Computed values

formula & symmetry & system & theory & remark & result \\
\hline
La2Ir2Cu & C2/m & neutral Cu-on-Ir antisite, 30-atom cell & HISS & - & density of states within about 0.4 eV of the Fermi energy 0.458 states/eV per atom \\
PdIn2 & I4/mcm & neutral N interstitial, 24-atom cell & DFT-PBEsol & - & density of states within about 0.4 eV of the Fermi energy 0.391 states/eV per atom \\
hexagonal Hf$_4$ZnInC$_2$ (hafnium zinc indium carbide) & P$\bar{6}$m2, no. 187 & Ge at the In position, 1/4 substitution & r2SCAN+SOC & - & density of states within about 0.4 eV of the Fermi energy 0.419 states/eV per atom \\
orthorhombic Y$_4$AlS$_3$ (yttrium aluminum sulfide) & Cmmm, no. 65 & P at the S position (site 2 of 2), 1/12 substitution & DFT-r2SCAN & - & density of states within about 0.4 eV of the Fermi energy 0.319 states/eV per atom \\
triclinic Hf$_3$Ni$_7$ intermetallic & P$\bar{1}$, no. 2 & Ti at the Hf position (12-fold site), doped with 8.33% titanium & DFT-r2SCAN & - & density of states within about 0.4 eV of the Fermi energy 0.653 states/eV per atom \\
cubic CuMn$_2$Se$_4$ (copper manganese selenide) & Fd$\bar{3}$m, no. 227 & - & DFT-r2SCAN & - & density of states within about 0.4 eV of the Fermi energy 0.382 states/eV per atom; spin polarisation in the vicinity of the Fermi level 88.30 %; largest single-site spin moment (m$_{max}$) 3.848 μ_B \\
HfZr4TiN6 & P3m1 & - & HISS+SOC & - & density of states within about 0.4 eV of the Fermi energy 0.275 states/eV per atom \\
ZrPt4Hg4 & I4/mmm & - & DFT-r2SCAN & - & density of states within about 0.4 eV of the Fermi energy 0.594 states/eV per atom \\
monoclinic Li$_2$HgHF$_6$ & C2/m, no. 12 & neutral interstitial Li, simulation box of 30 atoms & r2SCAN+SOC & - & density of states within about 0.4 eV of the Fermi energy 0.208 states/eV per atom \\
trigonal Ir$_3$Si$_2$ (iridium silicide) & P$\bar{3}$m1, no. 164 & - & DFT (LDA) & - & density of states within about 0.4 eV of the Fermi energy 0.206 states/eV per atom \\
La3B4 & Immm & - & DFT-PBEsol & - & density of states within about 0.4 eV of the Fermi energy 0.698 states/eV per atom \\
rhombohedral Ni$_3$InSnSe$_2$ (nickel indium tin selenide) & R$\bar{3}$m, no. 166 & neutral missing Sn atom, simulation box of 28 atoms & HISS & - & density of states within about 0.4 eV of the Fermi energy 0.305 states/eV per atom \\
monoclinic HfZr$_3$S$_6$ (hafnium zirconium sulfide) & C2/m, no. 12 & - & GFN1-xTB (tight binding) & - & density of states within about 0.4 eV of the Fermi energy 1.962 states/eV per atom \\
rhombohedral YAgAl$_4$Ge$_2$ (yttrium silver aluminum germanide) & R$\bar{3}$m, no. 166 & Cu at the Ag position, 1/4 substitution & EV93 & - & density of states within about 0.4 eV of the Fermi energy 0.229 states/eV per atom \\
orthorhombic Zr$_3$Ni intermetallic & Cmcm, no. 63 & Cu at the Ni position, 1/6 substitution & DFT-r2SCAN & - & density of states within about 0.4 eV of the Fermi energy 1.047 states/eV per atom \\
B2 IrAl & - & Sc at the Ir position, doped with 3.12% scandium & DFT-PBEsol & - & density of states within about 0.4 eV of the Fermi energy 0.377 states/eV per atom \\
tetragonal ScNi$_2$Zn intermetallic & P4/mmm, no. 123 & neutral Zn antisite on the Ni site, simulation box of 32 atoms & DFT (LDA) & - & density of states within about 0.4 eV of the Fermi energy 0.475 states/eV per atom \\
Ti2NbGe2 & P4/mbm & neutral Ge vacancy, 40-atom cell & AM05 & - & density of states within about 0.4 eV of the Fermi energy 0.654 states/eV per atom \\
B2 NiMn & Pm-3m & Cu substituting for Mn, 1 in 16 & DFT-PBEsol & - & density of states within about 0.4 eV of the Fermi energy 0.763 states/eV per atom; spin polarisation in the vicinity of the Fermi level -35.34 %; total magnetization of the cell 64.84 μ_B; largest single-site spin moment (m$_{max}$) 3.420 μ_B \\
cubic IrSn$_2$ intermetallic & Fm$\bar{3}$m, no. 225 & Zr at the Ir position, 1/8 substitution & DFT-HSE06 & - & density of states within about 0.4 eV of the Fermi energy 0.331 states/eV per atom \\
hexagonal Mg$_2$Sc$_3$Pd$_3$ intermetallic & P6$_3$/mcm, no. 193 & neutral Pd antisite on the Sc site, simulation box of 32 atoms & DFT-HSE06 & - & density of states within about 0.4 eV of the Fermi energy 0.545 states/eV per atom \\
La2TiRh4Si3 & C222 & Al substituting for Si (5-fold site), 1 in 9 & DFT-PBEsol & - & density of states within about 0.4 eV of the Fermi energy 0.688 states/eV per atom \\
orthorhombic NbCoAl intermetallic & Amm2, no. 38 & neutral missing Nb atom (next to 5 Al, 7 Co and 4 Nb), simulation box of 36 atoms & vdW-DF-C09 & - & density of states within about 0.4 eV of the Fermi energy 0.938 states/eV per atom \\
PtCoO$_2$ delafossite & - & Ga at the Pt position, 1/7 substitution & OFR2 & doubtful & density of states within about 0.4 eV of the Fermi energy 0.239 states/eV per atom \\